Simulation summary

SnBiSe3 (P21/m) by rev-vdW-DF2 => formation energy -0.36 eV atom⁻¹
Ta5V5Ru2 (Pmma), 2:2 superlattice by r2SCAN+SOC (remark: doubtful: it includes the strain energy of another functional's geometry) => formation energy -0.17 eV atom⁻¹
Cu2GeS3 (Imm2) by DFT-LDA (remark: doubtful: it includes the strain energy of another functional's geometry) => formation energy -0.44 eV atom⁻¹ [experimental value: Cu2GeS3 (Cc): formation enthalpy -213.7 kJ/mol, or -0.3691 eV/atom (298 K, EMF)]
CrTi2HfC2N2 (Cm), 2:2 superlattice by MACE-MPA-0 (machine-learned potential) => formation energy -1.06 eV atom⁻¹
TiNbW2C3 (P2/m), 2 + 2 superlattice by PET-MAD-S 1.6 (machine-learned potential) => formation energy -0.51 eV atom⁻¹
BaSrCu2Si4 (C2/m), 2:2 superlattice by r2SCAN+D4 => formation energy -0.32 eV atom⁻¹
LiPdCu6 (P4/nmm), 2:2 superlattice by DFT (PBEsol) => formation energy -0.05 eV atom⁻¹
Al6BiSbTe4 (P4/mmm), 1 + 1 superlattice by PET-OMAD-S (machine-learned potential) => formation energy -0.14 eV atom⁻¹
Cr2Ir2CoNi (P-1), 2:2 superlattice by MACE-MPA-0 (machine-learned potential) => formation energy -0.11 eV atom⁻¹
W3Sn (Pm-3n) by PET-OMAD-S (machine-learned potential) => formation energy 0.34 eV atom⁻¹
A15 Ta3Ge by rSCAN (remark: doubtful: it includes the strain energy of another functional's geometry) => formation energy -0.18 eV atom⁻¹
Cs2Pb2AsP (R3m), 1 + 1 superlattice by PET-OMAD-S (machine-learned potential) => formation energy -0.31 eV atom⁻¹
W4Ir2PtAg (Pmm2) by r2SCAN meta-GGA => formation energy -0.02 eV atom⁻¹
NbCoSi (F-43m) by RPA@r2SCAN => formation energy -0.54 eV atom⁻¹
YGaGe2 (P4/mmm) by HSE06 hybrid DFT => formation energy -0.46 eV atom⁻¹
NaCuBrI (P3m1) by RPA@r2SCAN => formation energy -1.09 eV atom⁻¹
TiTcPdAl (F-43m) by DFT (PBEsol) => formation energy -0.66 eV atom⁻¹
delafossite copper indium oxide (R-3m) by HSE06 hybrid DFT => formation energy -1.22 eV atom⁻¹
Ag2ScInS4 (I-4), 1:1 superlattice by SCAN (remark: doubtful: it includes the strain energy of another functional's geometry) => formation energy -0.94 eV atom⁻¹
Cd3Zn3SeSTe4 (P1), 2:2 superlattice by PET-MAD-S 1.6 (machine-learned potential) => formation energy -0.64 eV atom⁻¹
GaAlO3 (R3c) by DFT-LDA (remark: doubtful: it includes the strain energy of another functional's geometry) => formation energy -2.94 eV atom⁻¹
Sb3Te2 (R-3m) by PET-OMat-S (machine-learned potential) (remark: doubtful: it relaxed to a cell whose proportions differ from the given one's by over 8%) => formation energy -0.06 eV atom⁻¹
ScAgCuGa (F-43m) by DFT-LDA => formation energy -0.37 eV atom⁻¹
TiRh2 (C2/m) by HSE06 hybrid DFT => formation energy -0.86 eV atom⁻¹